Calculated properties

According to PET-OMat-S (machine-learned potential), Hf2Co (I4/mcm) (remark: without LO-TO splitting) has a top optical phonon of 205 cm⁻¹.